First-principles data

Task: estimate the rev-vdW-DF2 result for the band of the antisymmetric stretch of H bonded to two Si (one mode per cell) at the reacting site after the step SiH2CH3* → SiH* + CH4(g) (at two bonded surface atoms (Si-SiH2CH3 and Si-H)) on otherwise hydrogen-covered silicon (110) face (1.3 nm² per periodic cell) (remark: not checked against measurements; the product may have lower forms).
Answer: infrared intensity (per cell, field normal to the surface) 54 km/mol

Q: What does r2SCAN+rVV10 give for the band of the skeletal bend at Mo bonded to five C and O (mixed with the skeletal bend at O bonded to C and Hf; skeletal bend at C bonded to Mo and O; the 3rd highest in wavenumber of 3 such; one mode per cell) at the reacting site after the step Mo(CO)6 → Mo(CO)5* + CO on hydroxylated m-HfO2(-111) with 2.3 terminal and 2.3 bridging OH groups per nm² (1.3 nm² per periodic cell) (remark: not checked against measurements; the product may have lower forms)?
A: The infrared intensity (per cell, field normal to the surface) is 6.4 km/mol.

Q: What does PBEsol give for the band of the antisymmetric Hf-Cl stretch of Cl bonded to Hf (2 modes per cell) at the reacting site after the step Ge-H* + HfCl4 → Ge-HfCl3* + HCl on Ge(100)-(2×1), with one H on each dimer atom (1.3 nm² cell) (remark: not checked against measurements; the product may have lower forms)?
A: The infrared intensity (per cell, field normal to the surface) is 1.1 km/mol.

Q: What does r2SCAN+rVV10 give for the band of the Si-N stretch of NH2 bonded to Si (mixed with the motion of the slab's own bonds; one mode per cell) at the reacting site after the step N-H* + Hf(NEtMe)4 → N-Hf(NEtMe)3* + HNEtMe on α-cristobalite SiO2(101) slab bearing 4.9 NH2 per square nanometer of surface (1.6 nm² per periodic cell) (remark: not checked against measurements; one of several forms of this termination; the product may have lower forms)?
A: The infrared intensity (per cell, field normal to the surface) is 4.0 km/mol.

Q: What does PBEsol give for the band of the rock of CH3 bonded to Si (the 3rd highest in wavenumber of 4 such; one mode per cell) at the reacting site after the step N-H* + SiMe3(NMe2) → N-SiMe2(NMe2)* + CH4 on β-Si3N4(0001) functionalized with NH2 at 6.0/nm² and NH at 6.0/nm² (1.5 nm² per periodic cell) (remark: not checked against measurements; the product may have lower forms; rough, from few k-points)?
A: The infrared intensity (per cell, summed over both in-plane directions) is 0.8 km/mol.

Task: estimate the PBEsol result for the band of the symmetric C-H stretch of CH3 bonded to Si (3 modes per cell) at the reacting site after the step O-H* + SiMe3(NMe2) → O-SiMe3* + HNMe2 on OH-functionalized 4H-SiC(0001) with one group per top-layer Si atom (1.0 nm² per periodic cell) (remark: not checked against measurements; an idealized termination; the product may have lower forms; rough, from few k-points).
Answer: infrared intensity (per cell, summed over both in-plane directions) 3.8 km/mol

Q: What does HSE06-D3(BJ) give for the band of the O-H stretch of OH bonded to two Al (the higher in wavenumber of 2 such; 3 modes per cell) at the reacting site before the step O-H* + SiMe3Cl → O-SiMe3* + HCl on (0001)-oriented α-Al2O3 with a hydroxylated surface (15.3 bridging OH sites/nm²) (1.4 nm² per periodic cell) (remark: not checked against measurements)?
A: The infrared intensity (per cell, field normal to the surface) is 52 km/mol.

Task: estimate the PBEsol result for the band of the torsion of OH bonded to Ga (mixed with the Ga-O stretch of OH bonded to Ga; torsion of OH2 bonded to Ga; the highest in wavenumber of 4 such; one mode per cell) on GaN(0001), with OH on three in four of the top Ga atoms and H2O on the rest (1.0 nm² cell) (remark: not checked against measurements; the slab has an unscreened polarization field; rough, from few k-points).
Answer: infrared intensity (per cell, summed over both in-plane directions) 31 km/mol